DFT results

We ran PBEsol on Hg2Se3Te3Zn4 in P3m1, No. 156 (+6.75% shear deformation between [11-20] and [0001]) and found that its average nearest-neighbor distance is 2.535 Å, its smallest first-neighbour distance of zinc is 2.435 Å and its maximum first-shell bond length around zinc is 2.637 Å.
When Al4Ir2NiRh in P4mm, No. 99 (+2.25% biaxial strain parallel to (001), zero out-of-plane strain) is calculated with PBE, the average nearest-neighbor distance is 2.612 Å, the smallest first-neighbour distance of iridium is 2.646 Å and the maximum first-shell bond length around iridium is 3.068 Å.
When Cu7In3 in C2, No. 5 (in the unit cell of Ag7In3) is calculated with PBE, the average nearest-neighbor distance is 2.651 Å and the mean bond length between the Cu site and its 12 nearest neighbours is 3.020 Å.
When As4CsFe4Rb in Cmmm, No. 65 (-3.6% biaxial strain parallel to (100), zero out-of-plane strain) is calculated with PBE, the average nearest-neighbor distance is 2.545 Å, the smallest first-neighbour distance of cesium is 3.416 Å and the maximum first-shell bond length around cesium is 3.688 Å.
We ran PBE on Fe2AlB2 in Cmmm (+1.6% biaxial strain in the (001) plane, other dimensions held) and found that its average nearest-neighbor distance is 2.035 Å, its smallest first-neighbour distance of aluminum is 2.319 Å and its maximum first-shell bond length around aluminum is 2.319 Å.
When arsenic pentachloride in P2_1/c, No. 14 is calculated with PBE+D3(BJ), the average nearest-neighbor distance is 2.202 Å and the mean bond length between the As site and its 5 nearest neighbours is 2.207 Å.
When C2LaNb in R-3m, No. 166 (in the unit cell of YNbC2) is calculated with PBEsol, the average nearest-neighbor distance is 2.273 Å and the mean bond length between the La site and its 6 nearest neighbours is 2.521 Å.
We ran PBE on Pb3Si3Sn2 in Pm, No. 6 (-2.4% biaxial strain parallel to (001), zero out-of-plane strain) and found that its average nearest-neighbor distance is 2.562 Å, its smallest first-neighbour distance of silicon is 2.330 Å and its maximum first-shell bond length around silicon is 2.731 Å.
When AsIn2Sb in P3m1, No. 156 (in the unit cell of In2PSb) is calculated with PBE, the average nearest-neighbor distance is 2.687 Å and the mean bond length between the As site and its 4 nearest neighbours is 2.676 Å.
When Al7As6P in Imm2, No. 44 (+1% biaxial strain parallel to (001), zero out-of-plane strain) is calculated with PBE, the average nearest-neighbor distance is 2.472 Å, the smallest first-neighbour distance of arsenic is 2.490 Å and the maximum first-shell bond length around arsenic is 2.504 Å.
We ran PBE on carbon in Fd-3m, No. 227 (+1.5% biaxial strain parallel to (111), zero out-of-plane strain) and found that its average nearest-neighbor distance is 1.548 Å, its smallest first-neighbour distance of carbon is 1.548 Å and its maximum first-shell bond length around carbon is 1.568 Å.
When Cs2FeGaS4 in C2, No. 5 (+3% biaxial strain parallel to (001), zero out-of-plane strain) is calculated with LDA, the average nearest-neighbor distance is 2.567 Å, the smallest first-neighbour distance of sulfur is 2.237 Å and the maximum first-shell bond length around sulfur is 2.271 Å.
When Al2As5BIn2 in Cm, No. 8 (-3% biaxial strain parallel to (001), zero out-of-plane strain) is calculated with PBEsol, the average nearest-neighbor distance is 2.302 Å, the smallest first-neighbour distance of arsenic is 2.050 Å and the maximum first-shell bond length around arsenic is 2.589 Å.
When a sheet of InGaS2 (+1% biaxial strain in its plane) is calculated with PBE, the average nearest-neighbor distance is 2.473 Å, the distance between the outermost atomic planes is 4.908 Å, the smallest first-neighbour distance of sulfur is 2.425 Å and the maximum first-shell bond length around sulfur is 2.521 Å.
When CrGaS2Cl2 in Pmm2 (on the lattice of CrGaS2Br2) is calculated with rev-vdW-DF2, the average nearest-neighbor distance is 2.418 Å and the mean bond length between the Cl site and its 2 nearest neighbours is 2.415 Å.
We ran r2SCAN on CdGe2O7Sn in C2, No. 5 (uniaxially strained by +2% along [100], zero transverse strain) and found that its average nearest-neighbor distance is 1.823 Å, its smallest first-neighbour distance of oxygen is 1.743 Å and its maximum first-shell bond length around oxygen is 1.772 Å.
When Co3Fe2Pt3 in P-4m2, No. 115 (uniaxially strained by +2.4% along [001], zero transverse strain) is calculated with PBE, the average nearest-neighbor distance is 2.629 Å, the smallest first-neighbour distance of cobalt is 2.622 Å and the maximum first-shell bond length around cobalt is 2.731 Å.
When t-tellurium (+1.5% shear deformation between [1-100] and [0001]) is calculated with PBE+D3(BJ) (remark: doubtful), the average nearest-neighbor distance is 2.908 Å, the smallest first-neighbour distance of tellurium is 2.908 Å and the maximum first-shell bond length around tellurium is 2.908 Å.
We ran PBE on FeMnNiPt in Pmmm, No. 47 (+2.4% biaxial strain parallel to (010), zero out-of-plane strain) and found that its average nearest-neighbor distance is 2.662 Å, its smallest first-neighbour distance of platinum is 2.662 Å and its maximum first-shell bond length around platinum is 2.710 Å.
When titanium dioxide in P2_1/c, No. 14 (in the unit cell of HfO2) is calculated with PBEsol, the average nearest-neighbor distance is 1.860 Å and the mean bond length between the Ti site and its 7 nearest neighbours is 2.176 Å.
We ran PBE+D3(BJ) on As2Br2ScV in Pm, No. 6 (uniaxially strained by +1.5% along [010], zero transverse strain) and found that its average nearest-neighbor distance is 2.509 Å, its smallest first-neighbour distance of scandium is 2.674 Å and its maximum first-shell bond length around scandium is 2.708 Å.
We ran PBEsol on MgMn6Sn6 in P6/mmm, No. 191 (+2% biaxial strain parallel to (0001), zero out-of-plane strain) and found that its average nearest-neighbor distance is 2.731 Å, its smallest first-neighbour distance of manganese is 2.701 Å and its maximum first-shell bond length around manganese is 2.813 Å.
We ran PBEsol on HfZrO4 in Cmmm (+3% biaxial strain in the (001) plane, other dimensions held) and found that its average nearest-neighbor distance is 2.110 Å, its smallest first-neighbour distance of hafnium is 2.103 Å and its maximum first-shell bond length around hafnium is 2.142 Å.
We ran PBE on Ni4GeSi3 in Pm (+1.6% uniaxial strain along [001], other dimensions held) and found that its average nearest-neighbor distance is 2.311 Å, its smallest first-neighbour distance of silicon is 2.286 Å and its maximum first-shell bond length around silicon is 2.760 Å.